DFT-LDA predicts that rhombohedral PdPt₃Te₅Se₃ (space group R3) has a calculated electronic band gap of 0.00 eV.
GW (G0W0 from r2SCAN) predicts that tetragonal SrMg₂H₆ (space group P4/mmm) has a calculated largest eigenvalue gap in the neighborhood of the Fermi level of 4.799 eV and a calculated gap between the highest occupied and lowest unoccupied levels of 4.799 eV.
EAM (force field) gives hexagonal Ti₂CuAl₃ (space group P6₃/mmc) (remark: doubtful: it relaxed to a cell whose proportions differ from the given one's by over 8%) a volume per atom of 16.1 Å³ per atom.
r2SCAN+D3(BJ)-ATM gives tetragonal La₄Pt (space group I4/m) (remark: doubtful: the average over energy may be far from the value at the Fermi level itself, and can even change the other way) a DOS within ~0.4 eV of EF of 1.193 states/eV per atom.
PET-OMAD-S (machine-learned potential) predicts that Ta5Rh (space group P4/mmm) has a modulus of rigidity (Hill average) of 50.16 GPa, an aggregate Young's modulus Y (VRH) of 138.8 GPa, a C11 of 245.7 GPa, a C12 of 195.4 GPa, a C13 of 162.0 GPa and a C33 of 261.4 GPa.
vdW-DF2 predicts that the point defect Pd_Cu in hexagonal Co₄NiCu (space group P6̄) (substituted fraction x = 1/6) (remark: doubtful: it includes the strain energy of another functional's geometry) has a substitution energy of 0.04 eV.
r2SCAN+D3(BJ) predicts that the point defect Te_W (q = 0) in monoclinic NbWS₃Te (space group Pm) (36-atom supercell) has a DOS within ~0.4 eV of EF of 0.390 states/eV per atom.
CHGNet 0.3.0 (machine-learned potential) predicts that wurtzite CdO (space group P63mc) has a C44 of 18.73 GPa, a ν_VRH of 0.422, a longitudinal sound speed in the polycrystalline material of 4.264 km/s, a polycrystalline shear wave velocity of 1.562 km/s and an elastic-constant Debye temperature TD of 205.0 K. Experiment gives CdO (NaCl structure, Fm-3m) a Debye temperature of 255 K (diffraction, neutral-atom scattering factors, X-ray Debye-Waller factors).
GGA-PBEsol gives a (010)-oriented monoclinic Ti₂Nb₂CN₃ surface (space group C2/m) (thickness t = 4.6 Å) a DOS within ~0.2 eV of EF of 0.571 states/eV per atom.
DFT-LDA gives SbSe2 (space group R-3m) (remark: doubtful: it relaxed to a cell whose proportions differ from the given one's by over 8%) a volume per atom of 24.8 Å³ per atom.
HSE gives Ti6TlSnC2 (space group Fm-3m) a longitudinal sound speed in the polycrystalline material of 6.062 km/s, a polycrystalline shear wave velocity of 3.122 km/s and an elastic-constant Debye temperature TD of 422.7 K.
GGA-PBEsol gives a (100)-oriented orthorhombic Au₅Ag₂Al surface (space group Pbam) (thickness t = 14.0 Å) a mean nearest-neighbor separation of 2.674 Å, a slab thickness d between the centres of the outermost atoms of 13.17 Å and a smallest interatomic separation of 2.579 Å.
r²SCAN gives the point defect Vac_Ba (q = 0) in tetragonal Ba₂ZrTiO₆ (space group P4mm) (30-atom supercell) a mean outward NN displacement Δr around the defect of 0.076 Å and a maximum host-atom displacement of 0.110 Å.
HSE gives the point defect Auᵢ (q = 0) in triclinic LaAu₉Zn₃ (space group P1̄) (26-atom simulation cell, with respect to the elemental phases) (remark: doubtful: it includes the strain energy of another functional's geometry) a ΔEf of 1.74 eV.
r2SCAN+D3(BJ) gives Cd substituting for Al (site 2 of 2) in Al2B4N5As (space group R3) (1 in 8) (remark: doubtful: it includes the strain energy of another functional's geometry) a substitution energy of 5.75 eV.
r²SCAN gives the point defect Pd_Si in tetragonal HfNi₂Si₂ (space group I4/mmm) (25% Pd doping) a lattice parameter a of 3.724 Å, a c-axis lattice parameter of 10.01 Å, a mean dopant–neighbour distance over the 5 closest atoms of 2.444 Å and a volume change per atom of 4.022 %.
HSE predicts that the (10-10) surface of Rb2LiTiCl6 (space group P-3m1) (6.0 Å film) has a net spin moment of 0.10 μB/atom.
r²SCAN predicts that the point defect Asᵢ (q = 0) in monoclinic HfAsO₄F (space group C2/m) (28-atom supercell) has a net μ_spin per cell of 1 μ_B and a largest atomic spin magnetic moment of 0.202 μ_B.
DFT-LDA predicts that the point defect Sb_Bi (site 1 of 2) in hexagonal Ni₂InBi (space group P6̄m2) (substituted fraction x = 1/9) (remark: doubtful: it includes the strain energy of another functional's geometry) has a substitution energy of -0.70 eV.
PET-OMat-S (machine-learned potential) gives the point defect Bi_Mn in B2 MnPd (substituted fraction x = 1/16) a substitution energy of 0.47 eV.
rVV10 predicts that a 2D sheet of monoclinic VSCl (space group C2/m) (2 layers thick) has a DOS within ~0.2 eV of EF of 0.505 states/eV per atom, a spin polarisation near the Fermi level of -36.69 % and a largest atomic spin magnetic moment of 0.467 μ_B.
HSE predicts that a (010)-oriented orthorhombic MgPd₂ surface (space group Pnma) (thickness t = 8.2 Å) has a calculated electronic band gap of 0.00 eV.
SevenNet-0 (machine-learned potential) predicts that monoclinic Cd₈Zn₂SeS₇Te₂ (space group C2) has a polycrystalline shear wave velocity of 1.683 km/s and an elastic-constant Debye temperature TD of 188.3 K.
HSE predicts that the point defect Vac_Ca (q = 0) in a sheet of Sr₂CaI₆ (45-atom supercell) has a VBM depth below vacuum of 7.17 eV.
r²SCAN gives MoIr2Rh4Ga (space group P4/mmm) a ΔHf of -0.31 eV per atom.
GGA-PBEsol gives the point defect Cu_Co in cubic CoHfF₆ (space group Fm3̄m) (substituted fraction x = 1/4) (remark: doubtful) a DOS within ~0.4 eV of EF of 0.472 states/eV per atom, a spin polarisation near the Fermi level of -65.11 %, a net μ_spin per cell of 8.579 μ_B and a largest atomic spin magnetic moment of 2.705 μ_B.
r2SCAN+SOC predicts that the point defect Nb_Ta in tetragonal TaW (space group P4/nmm) (substituted fraction x = 1/16) (remark: doubtful: it includes the strain energy of another functional's geometry) has a substitution energy of 0.09 eV.
r²SCAN gives orthorhombic Ce₄Cu₃PtIn₂ (space group Amm2) (remark: doubtful: the average over energy may be far from the value at the Fermi level itself, and can even change the other way) a DOS within ~0.4 eV of EF of 3.418 states/eV per atom.
SevenNet-l3i5 (machine-learned potential) gives rhombohedral BaNi₃ (space group R3̄m) (remark: without LO-TO splitting) a top zone-centre optical mode of 283 1/cm.
r²SCAN predicts that a (112̄0)-oriented rhombohedral LiLuTe₂ surface (space group R3̄m) (thickness t = 18.9 Å) has a VBM depth below vacuum of 5.06 eV.
MACE-MPA-0 (machine-learned potential) predicts that ScNi4Au (space group F-43m) has a bulk elastic modulus of 159 GPa.
PET-MAD-S 1.6 (machine-learned potential) gives orthorhombic Ag₂SnS₂Se (space group Cmc2₁) a bulk elastic modulus of 46 GPa.